First-principles data

M06-SX gives CoPtNi2N in P4/mmm (remark: not the ground state; doubtful) a calculated band gap of 0.00 eV.

PBEsol gives tetragonal NaO2Tb in I4_1/amd, #141 a volume per atom of 13.6 Å3/atom.